oxygen vacancy near the interface between Al$_2$O$_3$ and In-terminated InP(001), 3.5 Å into the amorphous Al2O3 from interface 1, the upper cation-terminated (001) face of InP against Al2O3, at a site bonded to 3 Al | HISS (remark: one site in one model; one charge is only metastable; includes a wider rearrangement of the stack; a lower structure may be missing; the same calculation in HSE06 missed its lab check) | E$_t$ − E$_v$ (+2/+1), InP 2.72 eV | E$_t$ − E$_v$ (+2/0), InP 1.90 eV
H interstitial near the interface between HfO$_2$ and In-terminated InP(001), 0.5 Å into the amorphous HfO2 from interface 2, the lower cation-terminated (001) face of InP against HfO2, bonded to 1 H at charge +1, bonded to 1 Hf + 1 In at charge -1 | HISS (remark: one site in one model; one charge is only metastable; the defect moves or rebonds away from this site; the same calculation in HSE06 missed its lab check) | E$_t$ − E$_v$ (+1/-1), InP 1.93 eV